Ba3Bi2TeO9 (P-3c1) was studied in r2SCAN, where its formation energy equals -2.10 eV per atom.
Within r2SCANh, tetragonal Sr₂GaTaO₆ (strontium gallium tantalum oxide) (No. 87) is found to have a formation energy of -3.06 eV per atom.